Simulation summary

LiCeOSe (P4/nmm) by r2SCAN shifted to the HSE06 gap → direct absorption onset at α = 1 μm⁻¹ 3.03 eV, computed offset of the absorption onset above the band gap 0.09 eV, direct absorption onset at α = 10 μm⁻¹ 5.72 eV, α<sub>direct</sub> at λ = 589 nm 0.00 per μm, η<sub>max</sub> of an ideal 0.5 μm thick solar cell (direct transitions only) 3.5 %
monoclinic CaEu(CN<sub>2</sub>)Cl<sub>2</sub> (#8) by r2SCAN shifted to the HSE06 gap → direct absorption onset at α = 1 μm⁻¹ 3.47 eV, computed offset of the absorption onset above the band gap 0.08 eV, direct absorption onset at α = 10 μm⁻¹ 3.56 eV, α<sub>direct</sub> at λ = 589 nm 0.00 per μm, η<sub>max</sub> of an ideal 0.5 μm thick solar cell (direct transitions only) 1.4 %
monoclinic ordered K<sub>1.5</sub>Na<sub>0.5</sub>CeO<sub>3</sub> (#12) by r2SCAN shifted to the HSE06 gap → direct absorption onset at α = 1 μm⁻¹ 4.56 eV, computed offset of the absorption onset above the band gap 0.22 eV, direct absorption onset at α = 10 μm⁻¹ 4.73 eV, α<sub>direct</sub> at λ = 589 nm 0.00 per μm, η<sub>max</sub> of an ideal 0.5 μm thick solar cell (direct transitions only) 0.0 %
triclinic C<sub>8</sub>H<sub>7</sub>N<sub>9</sub>O<sub>8</sub> (#2) by r2SCAN+rVV10 shifted to the HSE06 gap → direct absorption onset at α = 1 μm⁻¹ 4.01 eV, computed offset of the absorption onset above the band gap 0.04 eV, direct absorption onset at α = 10 μm⁻¹ 4.11 eV, α<sub>direct</sub> at λ = 589 nm 0.00 per μm, η<sub>max</sub> of an ideal 0.5 μm thick solar cell (direct transitions only) 0.0 %